First-principles data

Formula & Space group & Case & Method & Minimum B-C bond distance at the defect site [Å] & Mean B–C distance over 3 neighbors of the defect B with the longer nearest-C distance [Å] \\
\hline
4H-SiC & P63mc & B on Si's site next to B on Si's site, 4H polytype, charge 0, C1 symmetry & HSE06 at r2SCAN's lattice & 1.594 & 1.635 \\